Computed values

a-InGaZnO₄ (cooling rate 3 K/ps), O atom (bonded to 1 Ga and 3 Zn; 3.76 Å from the defect) at an O vacancy (charge +2; the missing O was bonded to 1 In, 1 Ga and 1 Zn; nearest metals Ga at 2.2 Å, In at 2.3 Å, Zn at 2.3 Å, Zn at 2.7 Å and Zn at 3.2 Å) by LAK on r2SCAN geometries (remark: such values missed their lab check; a learned potential made the glass) → electric quadrupole coupling constant C_Q of the O-17 nucleus -3.03 MHz